DFT results

the reaction Ru(OH)* → RuO* + H* on Ru(10-15); optB88-vdW//rev-vdW-DF2 (remark: the same calculation in rev-vdW-DF2 missed its lab check); reaction barrier measured from the adsorbed reactant: 1.04 eV
single Re adatom on the Re(0001) surface; r2SCAN+rVV10; shortest distance to an Re atom at the transition state of the lowest-barrier hop: 2.33 Å; height above the topmost atom of the clean surface at the saddle point of the lowest-barrier hop: 1.76 Å; net atomic charge from Bader analysis at the saddle of the easiest hop: -0.25 e; adatom local spin magnetic moment, magnitude, by Hirshfeld analysis at the saddle of the minimum-barrier hop: 0.00 μB
amorphous SiO2 with a surface OH density of 4.1 nm⁻², band of the skeletal bend at N bonded to two C and Hf (mixed with the skeletal bend at Hf bonded to five C, two N and O; one mode per cell) at the reacting site before the step O-H* + O-Hf(C5H5)(NMe2)2* → (O)2Hf(C5H5)(NMe2)* + HNMe2 (earlier: HfCp(NMe2)3 binds at O-H and loses NMe2 as HNMe2), 1.5 nm² cell; rev-vdW-DF2 (remark: such values missed their lab check in r2SCAN+rVV10; one small patch, and a learned potential made the glass; less sure, as it couples to atoms that were held); ν̃_harm: 306 cm^-1
Lu-doped wurtzite GaN with Lu on 8.33% of cation sites, (0001) film at -1% biaxial strain, one quasi-random Ga44Lu4N48 cell; DFT-r2SCAN (remark: not checked against measurements); piezoelectrically stiffened longitudinal sound velocity along the c axis: 7.43 km s⁻¹
ZnO (P63mc) with In on 6.25% of the Zn sites (2.6×10²¹ cm⁻³), periodic array of neutral dopants, at the undoped r2SCAN lattice, no spin-orbit coupling; LAK on r2SCAN geometries (remark: not checked against measurements); Fermi level relative to the conduction band minimum in the rigid-band model of the undoped host with the same number of electrons: 1.737 eV; density of states at EF with the host bands unperturbed and EF shifted to give the same electron concentration: 3.3e+21 per eV per cm³
bare W(110), methoxytrimethylsilane adsorbed, 1.13 nm² cell; r2SCAN+rVV10; d_min(O_molecule–W_surface): 2.30 Å; maximum Si-O bond strain in the molecule on adsorption: 4 %; net charge of the adsorbed molecule by Bader charge analysis: -0.08 e
wurtzite GaN (P63mc), Ir on Ga's site, charge +2; DFT-r2SCAN; Ir displacement from the ideal lattice site: 0.08 Å
Hf0.5Zr0.5O2 in the tetragonal P42/nmc structure with La replacing 6.25% of the cations, charge-balanced by vacancies on 1.56% of the O sites, clamped to the polar phase's (111) plane at -2% biaxial strain, in its own lowest orientation, one quasi-random Hf15Zr15La2O63 cell; r2SCAN+rVV10 (remark: not checked against measurements; the tetragonal cell is distorted, and is tetragonal only on average); direction-averaged optical permittivity: 4.82